## monoclinic Ta2TiO6 [#12], ordered C2/m structure with 67% unlike-atom pairs
LDA results
density of states within about 0.4 eV of the Fermi level: 0.522 states/eV per atom
spin polarisation near the Fermi level: 15.31 %
largest spin moment on one atom: 0.686 μB

## C18H4F4N4Te4 [P-1]
rVV10 results
volume: 13.8 Å³/atom

## tetragonal La5YSe4 [#87]
r2SCAN results
density: 6.096 g/cm³
mean distance to the nearest neighbour: 3.008 Å
lattice constant a: 9.825 Å
lattice constant c: 6.205 Å
mean distance from the Y site to its 6 nearest neighbours: 3.172 Å

## C10H20N6NiO8S2 [P-1], at 0.5 GPa
LDA results
computed smallest direct gap: 1.327 eV

## Ba2ScBiHf2O9 [Cmmm]
optB88-vdW results
mean electron mass: 0.66 m_e

## monoclinic Mg2Al2MnS6 [#12]
SCAN results
remark: doubtful
hole mass (harmonic mean over directions): 1.432 m_e

## orthorhombic Cs2AuBi [#63], under biaxial strain of +3% in the (100) plane, other dimensions fixed
M11 results
computed band gap: 4.74 eV

## Pb2MgZnTe4 [Pm]
HSE06 results
mean electron mass: 0.47 m_e

## trigonal TiMo3S6Te2 [#156]
r2SCAN+D3(BJ) results
density of states within about 0.4 eV of the Fermi level: 0.215 states/eV per atom

## trigonal YAuTe2 [#164]
PET-OMat-S+D3(BJ) (machine-learned potential) results
energy of formation: -0.81 eV/atom

## cubic Zr4BN3 [#221]
PBEsol results
volume: 12.3 Å³/atom

## RhCo6Pt [P-6m2]
PET-OMat-S (machine-learned potential) results
elastic constant C44: 80.68 GPa
Poisson's ratio (Hill average): 0.198
longitudinal speed of sound in a polycrystal: 4.477 km/s
transverse speed of sound in a polycrystal: 2.748 km/s
elastic Debye temperature: 395.1 K